crystal & system & method & remark & result \\
\hline
Sc(N(CH3)2)3 adsorbed on Al/Sc-terminated Al3Sc(111) precovered with 10.3 H per nm² & 2.03 nm² cell & RPBE//rev-vdW-DF2 & the same calculation in rev-vdW-DF2 missed its lab check on clean surfaces; the surface itself rearranges & adsorption energy E$_{ads}$ (negative = bound) -0.20 eV; change in adsorption energy relative to the clean surface (positive = weaker binding) 0.55 eV \\
CH$_3$ on dmap-precovered (3.3 nm⁻²) Al-terminated θ-CuAl$_2$(001) & 1.83 nm² cell, dmap: 1-dimethylamino-2-propoxide & optB88-vdW//rev-vdW-DF2 & the same calculation in rev-vdW-DF2 missed its lab check on clean surfaces & adsorption energy E$_{ads}$ (negative = bound) -2.32 eV \\
(CH3)2NNH2 adsorbed on PF3-precovered Ru(0001) with 2.9 PF3 per nm² & supercell area of 1.02 nm² & optB88-vdW//rev-vdW-DF2 & the same calculation in rev-vdW-DF2 missed its lab check on clean surfaces & adsorption energy E$_{ads}$ (negative = bound) -2.23 eV; change in adsorption energy relative to the clean surface (positive = weaker binding) -0.42 eV \\
SiH$_4$ adsorbed on Ir(211) with an F precoverage of 12.8 nm⁻² & 1.09 nm² cell & RPBE//rev-vdW-DF2 & the same calculation in rev-vdW-DF2 missed its lab check on clean surfaces; the layer rearranges into a higher form than its reference, and a lower one may exist; a pose with a barely broken bond is lower; an adsorbed state may be short-lived; it may split as it lands & adsorption energy E$_{ads}$ (negative = bound) 0.64 eV \\